Calculated properties

Formula; Space group; Case; Method; Principal ¹³C hyperfine value (smallest in size) [MHz]; Principal ¹³C hyperfine value (middle in size) [MHz]; Principal ¹³C hyperfine value (largest in size) [MHz]; Core-polarization part of the isotropic ¹³C hyperfine coupling [MHz]
4H-SiC; P63mc; Ti on Si's site next to interstitial O, 4H polytype, charge +1, spin 1/2, on the quasi-cubic site of Si, about Cs symmetry, nucleus: C with 3 Si at 1.86 to 1.89 Å and 1 Ti at 2.01 Å, 3.03 Å from the atom with the most spin; HSE; -1.59; -2.76; 10.4; -2.85
C; Fd-3m; Se on C's site, charge +1, spin 1/2, about Cs symmetry, nucleus: C with 4 C at 1.52 to 1.57 Å, 2.45 Å from the atom with the most spin, mean of 2 alike; HSE; 46.0; 46.3; 48.6; 1.91